{"formula": "ZnAgF4", "sg": "No. 14", "xc": "r2SCAN shifted to the HSE06 gap", "static refractive index n(0)": 1.77, "high-frequency dielectric constant": 3.14, "n at 589 nm": 1.90, "long-wavelength refractive-index anisotropy": 0.185, "birefringence value (Δn) at λ = 589 nm": 0.259, "reciprocal dispersive power": 4.9}
{"formula": "TmPbRbBr6", "sg": "No. 149", "xc": "r2SCAN+rVV10 shifted to the HSE06 gap", "static refractive index n(0)": 1.86, "high-frequency dielectric constant": 3.45, "n at 589 nm": 1.91, "long-wavelength refractive-index anisotropy": 0.048, "birefringence value (Δn) at λ = 589 nm": 0.057, "reciprocal dispersive power": 22}
{"formula": "VHfAt6", "sg": "No. 162", "xc": "r2SCAN+rVV10 shifted to the HSE06 gap", "static refractive index n(0)": 2.44, "high-frequency dielectric constant": 5.97, "n at 589 nm": 2.75, "long-wavelength refractive-index anisotropy": 0.254, "birefringence value (Δn) at λ = 589 nm": 0.615, "optical absorption edge at 1 μm⁻¹ (direct transitions only) [eV]": 2.38}
{"formula": "RhScNd2O6", "sg": "No. 14", "xc": "r2SCAN shifted to the HSE06 gap", "static refractive index n(0)": 2.18, "high-frequency dielectric constant": 4.75, "n at 589 nm": 2.24, "long-wavelength refractive-index anisotropy": 0.042, "birefringence value (Δn) at λ = 589 nm": 0.047, "reciprocal dispersive power": 30}
{"formula": "CuHgPO4", "sg": "C2/m", "xc": "r2SCAN shifted to the HSE06 gap", "static refractive index n(0)": 1.92, "high-frequency dielectric constant": 3.67, "n at 589 nm": 1.97, "long-wavelength refractive-index anisotropy": 0.227, "birefringence value (Δn) at λ = 589 nm": 0.257, "reciprocal dispersive power": 20}
{"formula": "SnBa2SbP", "sg": "No. 11", "xc": "r2SCAN+rVV10 shifted to the HSE06 gap", "static refractive index n(0)": 3.31, "high-frequency dielectric constant": 10.9, "n at 589 nm": 3.86, "long-wavelength refractive-index anisotropy": 0.632, "birefringence value (Δn) at λ = 589 nm": 0.630, "optical absorption edge at 1 μm⁻¹ (direct transitions only) [eV]": 0.86}
{"formula": "Tl6AtBr5", "sg": "No. 12", "xc": "r2SCAN+rVV10 shifted to the HSE06 gap", "static refractive index n(0)": 2.29, "high-frequency dielectric constant": 5.24, "n at 589 nm": 2.46, "long-wavelength refractive-index anisotropy": 0.018, "birefringence value (Δn) at λ = 589 nm": 0.019, "optical absorption edge at 1 μm⁻¹ (direct transitions only) [eV]": 2.60}
{"formula": "YSeO3F", "sg": "No. 14", "xc": "r2SCAN shifted to the HSE06 gap", "static refractive index n(0)": 1.84, "high-frequency dielectric constant": 3.39, "n at 589 nm": 1.87, "long-wavelength refractive-index anisotropy": 0.155, "birefringence value (Δn) at λ = 589 nm": 0.164, "reciprocal dispersive power": 44}
{"formula": "MnBi2GeS6", "sg": "No. 146", "xc": "r2SCAN shifted to the HSE06 gap", "static refractive index n(0)": 3.39, "high-frequency dielectric constant": 11.5, "n at 589 nm": 3.02, "long-wavelength refractive-index anisotropy": 0.134, "birefringence value (Δn) at λ = 589 nm": 0.243, "optical absorption edge at 1 μm⁻¹ (direct transitions only) [eV]": 1.40}
{"formula": "LaTiNbO6", "sg": "C2", "xc": "r2SCAN shifted to the HSE06 gap", "static refractive index n(0)": 2.13, "high-frequency dielectric constant": 4.53, "n at 589 nm": 2.18, "long-wavelength refractive-index anisotropy": 0.126, "birefringence value (Δn) at λ = 589 nm": 0.138, "reciprocal dispersive power": 29}
{"formula": "U3PbRb2S8", "sg": "No. 160", "xc": "r2SCAN+rVV10 shifted to the HSE06 gap", "static refractive index n(0)": 2.32, "high-frequency dielectric constant": 5.40, "n at 589 nm": 2.89, "long-wavelength refractive-index anisotropy": 0.445, "birefringence value (Δn) at λ = 589 nm": 1.120, "optical absorption edge at 1 μm⁻¹ (direct transitions only) [eV]": 2.30}
{"formula": "CsKSiSe2S", "sg": "C2/m", "xc": "r2SCAN+rVV10 shifted to the HSE06 gap", "static refractive index n(0)": 1.98, "high-frequency dielectric constant": 3.91, "n at 589 nm": 2.04, "long-wavelength refractive-index anisotropy": 0.140, "birefringence value (Δn) at λ = 589 nm": 0.172, "reciprocal dispersive power": 20}